DFT results

With DFT-PBEsol, we obtain for PdTe [Fm-3m] (+1% biaxial strain in the (001) plane) a near-Fermi-level density of states (DOS, window half-width ≈ 0.2 eV) of 0.621 states/eV per atom, a Fermi velocity averaged over the Fermi surface of 9.398 10⁵ m/s, a strain energy of 3.157 meV atom⁻¹ and a direction-averaged in-plane stress σ<sub>ip</sub> (positive for tension) of 2.379 GPa.
With DFT-r2SCAN, we obtain for intermetallic HfCrAl<sub>6</sub> [P4/mmm, no. 123] a near-Fermi-level density of states (DOS, window half-width ≈ 0.2 eV) of 0.307 states/eV per atom, a DOS spin polarization near E<sub>F</sub> of -31.66 % and a highest spin moment of any atom of 2.976 μB.
Calculations on Ge2Ga2Te5 [P-3m1] with DFT-HSE06 yield a near-Fermi-level density of states (DOS, window half-width ≈ 0.2 eV) of 0.257 states/eV per atom.
With DFT-PBEsol, we obtain for RbPrO2 [R-3m] a near-Fermi-level density of states (DOS, window half-width ≈ 0.2 eV) of 1.456 states/eV per atom, a Fermi velocity averaged over the Fermi surface of 0.622 10⁵ m/s, a DOS spin polarization near E<sub>F</sub> of 100 % and a highest spin moment of any atom of 1.872 μB.
With DFT-r2SCAN, we obtain for intermetallic Ru<sub>2</sub>NiCu<sub>2</sub>Al<sub>5</sub> [Cm, no. 8] a near-Fermi-level density of states (DOS, window half-width ≈ 0.2 eV) of 0.395 states/eV per atom.
With DFT (LDA), we obtain for silver copper sulfide (AgCu<sub>3</sub>S<sub>2</sub>) [R-3m, no. 166] (fixed NaCu<sub>3</sub>S<sub>2</sub> cell) a near-Fermi-level density of states (DOS, window half-width ≈ 0.2 eV) of 0.097 states/eV per atom.
With DFT-r2SCAN, we obtain for intermetallic Fe<sub>4</sub>Pd<sub>3</sub> [I4/mmm, no. 139] a near-Fermi-level density of states (DOS, window half-width ≈ 0.2 eV) of 0.635 states/eV per atom, a DOS spin polarization near E<sub>F</sub> of -61.09 % and a highest spin moment of any atom of 3.142 μB.
Calculations on LaY<sub>2</sub>RhPd<sub>2</sub>Al<sub>3</sub> [Amm2, no. 38] with DFT-PBEsol yield a near-Fermi-level density of states (DOS, window half-width ≈ 0.2 eV) of 0.688 states/eV per atom.
Calculations on LaCoGe [P4/nmm] (-0.75% biaxial strain in the (001) plane) with mBEEF yield a near-Fermi-level density of states (DOS, window half-width ≈ 0.2 eV) of 0.556 states/eV per atom, a DOS spin polarization near E<sub>F</sub> of 5.42 % and a highest spin moment of any atom of 0.646 μB.
Calculations on intermetallic Co<sub>2</sub>Al<sub>3</sub> [I4/mmm, no. 139] (pressurized to 1.5 GPa) with BLYP yield a near-Fermi-level density of states (DOS, window half-width ≈ 0.2 eV) of 0.443 states/eV per atom, a DOS spin polarization near E<sub>F</sub> of 0.39 % and a highest spin moment of any atom of 0.525 μB.
Calculations on molybdenum manganese telluride (MoMn<sub>3</sub>Te<sub>4</sub>) [P-43m, no. 215] with rSCAN (remark: doubtful) yield a near-Fermi-level density of states (DOS, window half-width ≈ 0.2 eV) of 0.677 states/eV per atom, a DOS spin polarization near E<sub>F</sub> of -99.99 % and a highest spin moment of any atom of 4.124 μB.
With DFT-PBEsol, we obtain for barium iridium oxide (Ba<sub>2</sub>IrO<sub>4</sub>) [I4/mmm, no. 139] (+2% biaxial strain parallel to (001)) a near-Fermi-level density of states (DOS, window half-width ≈ 0.2 eV) of 0.579 states/eV per atom, a strain energy of 10.26 meV atom⁻¹ and a direction-averaged in-plane stress σ<sub>ip</sub> (positive for tension) of 5.298 GPa.